formula & symmetry & theory & result \\
\hline
silver bismuth tungsten oxide (Ag2Bi4WO10) & No. 7 & HSE06 with spin-orbit coupling & HSE06 Rashba fraction of the CBM spin texture 37 %; proportion of conduction band edge spin polarization along one axis, HSE06 hybrid functional 98 %; overall single-axis fraction of the CBM spin texture (HSE06) 97 %; HSE06 VBM valley splitting 0.000 meV; offset of the smallest direct gap above the band gap from the HSE06 hybrid functional with spin-orbit interaction 0.00 eV \\
AlPO4 & No. 4 & HSE06 with spin-orbit coupling & HSE06 Rashba fraction of the CBM spin texture 0.00 % \\